Simulation summary

| crystal | symmetry | case | theory | result |
|---|---|---|---|---|
| bixbyite indium oxide | - | substitutional Y on the In site (Y(In)), charge +1, spin 1/2, on the In site with 6 O at a mean 2.19 Å, about C2 symmetry | HSE06 | total net spin on indium atoms -0.04 electrons; total net spin on oxygen atoms 1.04 electrons; total net spin on yttrium atoms 0.00 electrons |
| diamond cubic silicon | Fd-3m | defect pair of In at a substitutional site and the vacancy (In(Si)–V(Si)), charge -1, spin 1, about D3d symmetry | r²SCAN on HSE06 geometries | total net spin on indium atoms -0.02 electrons; total net spin on silicon atoms 2.02 electrons |